1. bare TiN(100), reaction Mn(iPr-amd)2 → Mn(iPr-amd)* + iPr-amd* (Mn(iPr-amd)2 = bis(N,N'-diisopropylacetamidinato)manganese), 1.78 nm² cell, gas at 10 Pa: transition-state theory on r2SCAN+rVV10 (remark: this method missed its lab check on sticking probabilities; from a constrained structure, not a true saddle; the product can fall back, so it assumes a further step that takes 1 s; with estimated vibrations) log10 of the net rate per site in s⁻¹ at 150 °C, ignoring competing reactions 1.0, log10 of the net rate per site in s⁻¹ at 250 °C, ignoring competing reactions 1.5, log10 of the net rate per site in s⁻¹ at 350 °C, ignoring competing reactions 1.4, log10 of the net rate per site in s⁻¹ at 450 °C, ignoring competing reactions -0.6
2. OH-terminated amorphous SiO₂ (4.1 OH nm⁻²), reaction [C8H17O3P]H* + Hf(NMe2)4 → [C8H17O3P]Hf(NMe2)3* + HNMe2 (Hf(NMe2)4 = tetrakis(dimethylamido)hafnium) at a full inhibitor layer of octylphosphonic acid (bound by OctPO3H2 + OH* → PC8H18O3* + H2O; 4.1 per nm²), less one molecule per cell,, 1.45 nm² supercell, gas pressure 10 Pa: transition-state theory on rev-vdW-DF2//r2SCAN+rVV10 (remark: not checked against measurements; one patch of a glass that a learned potential made; the reference layer relaxed to a lower form; the separated products may be too high; the slab has a lower form; with estimated vibrations) Ea,des of the gaseous product at 250 °C (Arrhenius) 0.50 eV, 250 °C desorption rate constant of the gaseous product, as log10(k/s⁻¹) 9.6
3. O-precovered W(110) (θ = 0.5 ML, threefold hollows, 2×1 structure), MoO2Cl2 adsorbed, 1.13 nm² periodic slab model: r2SCAN+rVV10 (remark: not checked against measurements; a bond of the adsorbed molecule is much longer than in the gas) molecular adsorption energy (negative if bound) -2.50 eV
4. a-HfO₂ with chemisorbed Mo(NtBu)2(NMe2) (OH: 6.7 nm⁻², bound through O, formed from Mo(NtBu)2(NMe2)2 + O-H* with HNMe2 released), H2 adsorbed, 2.39 nm² periodic slab model: transition-state theory on HSE06-D3(BJ)//r2SCAN+rVV10 (remark: not checked against measurements; one patch of a glass that a learned potential made; the reference surface relaxed to a lower form) activation energy of non-dissociative desorption at 250 °C (Arrhenius) 0.01 eV, log10 of the rate constant for non-dissociative desorption in s⁻¹ at 150 °C 12.6, log10 of the rate constant for non-dissociative desorption in s⁻¹ at 250 °C 12.6, log10 of the rate constant for non-dissociative desorption in s⁻¹ at 350 °C 12.6, log10 of the rate constant for non-dissociative desorption in s⁻¹ at 450 °C 12.6
5. pristine Cu(111), tetrakis(dimethylamido)hafnium adsorbed on a full inhibitor layer of 1,3-diisopropylimidazol-2-ylidene (bound by IiPr → IiPr*; 1.3 per nm²), 1.48 nm² periodic slab model: rev-vdW-DF2//r2SCAN+rVV10 (remark: not checked against measurements) molecular adsorption energy (negative if bound) -0.73 eV
6. pristine Ru(0001), reaction [C8H18O3P]H* + HfCp(NMe2)3 → [C8H18O3P]Hf(C5H5)(NMe2)2* + HNMe2 (HfCp(NMe2)3 = (cyclopentadienyl)tris(dimethylamido)hafnium) at a full inhibitor layer of octylphosphonic acid (bound by OctPO3H2 → PC8H18O3* + ½ H2; 5.7 per nm²), 1.57 nm² periodic slab model: r2SCAN+rVV10 (remark: not checked against measurements; a lower path may exist; a structure isn't fully relaxed; an inhibitor lifts off the surface, over an unknown barrier; from a constrained structure, not a true saddle) saddle-point energy relative to the isolated reactants 10.55 eV, reaction barrier from the adsorbed state 11.04 eV